First-principles data

rhombohedral Pb2ZrHfO6 [R3m, no. 160], +1.6% uniaxial strain along [0001], other dimensions held | r2SCAN | mean nearest-neighbour distance: 2.114 Å
HfZrSn2Se8 [C2], -3% biaxial strain in the (010) plane, other dimensions held | PBEsol | mean nearest-neighbour distance: 2.523 Å | distance from tin to the closest atom in its first coordination shell: 2.548 Å | longest Sn–X distance (X = first-shell neighbor): 2.551 Å
gamma-ferrous orthosilicate, on the lattice of Pd2SiO4 | PBEsol | mean nearest-neighbour distance: 1.840 Å | average nearest-neighbor distance at the 6-coordinate Fe site: 2.202 Å
monoclinic HfPt3Si4 [Pm, no. 6], +2.4% uniaxial strain along [100], other dimensions held | r2SCAN | mean nearest-neighbour distance: 2.479 Å | distance from silicon to the closest atom in its first coordination shell: 2.423 Å | longest Si–X distance (X = first-shell neighbor): 2.902 Å